Computed values

[DFT (r2SCAN)] cubic Li3Te in No. 221, same cell size and shape as Ag3Te: electron-phonon resistivity at 300 K = 23.6 μΩ-cm